First-principles data

With PBEsol, we obtain for tetragonal BaPbTi2O6 (P4mm) a calculated band gap of 1.55 eV. With SCAN, we obtain for trigonal ordered HgSe0.5Te0.5 (P3m1) a calculated band gap of 0.00 eV. Calculations on ZrPtSi (F-43m) (-1% biaxial strain in the (001) plane) with HSE03 yield a calculated band gap of 1.54 eV. With SCAN, we obtain for Hf2CSn MAX phase (P63/mmc) a calculated band gap of 0.00 eV. With PBE+U, we obtain for a two-dimensional crystal of NiCl2 (+2.4% biaxial strain in its plane) a calculated band gap of 3.21 eV. With WC, we obtain for hexagonal CaCu5 (P6/mmm) (on the lattice of CaZn5) a calculated band gap of 0.00 eV. With LAK, we obtain for C (Fd-3m) a calculated band gap of 4.71 eV. In experiments on C (Fd-3m), the band gap is 5.3 eV (diamond, 300 K). With PBE, we obtain for wurtzite AlAs (P63mc) a calculated band gap of 1.68 eV. Measurements on AlAs (cubic, F-43m) find a band gap of 2.16 eV (indirect). With GW (G0W0 from PBE), we obtain for monoclinic Si2CO6 (C2) a calculated band gap of 9.40 eV. Calculations on tetragonal ordered In0.75Ga0.25Se (I-42m) (on the lattice of In3GaTe4) with HSEsol yield a calculated band gap of 0.53 eV. Calculations on HfTiS4 (P-3m1) with HSE03 yield a calculated band gap of 0.69 eV. With RPBE, we obtain for trigonal Pt3S2Se4 (P-3m1) a calculated band gap of 0.00 eV. With vdW-DF2, we obtain for trigonal NaAgCl2 (P3m1) a calculated band gap of 2.18 eV. With LDA, we obtain for ScAlN2 (P4/mmm) a calculated band gap of 0.48 eV. Calculations on orthorhombic HfWO5 (Pmn21) (at 4 GPa) with HSE06@PBE yield a calculated band gap of 2.50 eV. With rVV10, we obtain for orthorhombic CoNiSn2 (Pmm2) (+2.4% uniaxial strain along [100]) a calculated band gap of 0.00 eV. With HSE06@PBE, we obtain for monoclinic InGa3Al2N6 (Cm) (+3.38% shear strain between [100] and [010]) a calculated band gap of 2.75 eV. With AM05, we obtain for rhombohedral NiCu4 (R-3m) (-1.2% uniaxial strain along [0001]) a calculated band gap of 0.00 eV. In experiments on unstrained Cu0.8Ni0.2 (alloy), the band gap is 0 eV (metallic, no gap). With HSE06@PBE, we obtain for Zr2GeSiO8 (R3m) a calculated band gap of 6.25 eV. Calculations on monoclinic ZnSiO3 (Cm) with HSE03 yield a calculated band gap of 2.19 eV. With r2SCAN+D3(BJ), we obtain for AlBAs2 (Pmm2) a calculated band gap of 0.57 eV. With r2SCAN0, we obtain for tetragonal ordered Hf0.5Ti0.5O2 (P-4m2) a calculated band gap of 4.98 eV. When Hf0.5Ti0.5O2 (orthorhombic, Pbcn) is measured, the optical gap is 3.42 eV (film, annealed, indirect allowed transition, XPS Hf:Ti 0.38:0.62, optical absorption). Calculations on monoclinic SiGe2N4 (P21/m) with HSE06@PBE yield a calculated band gap of 4.45 eV. With PBE+D3(BJ), we obtain for trigonal Sn2GeTe3S2Se (P3m1) a calculated band gap of 0.00 eV.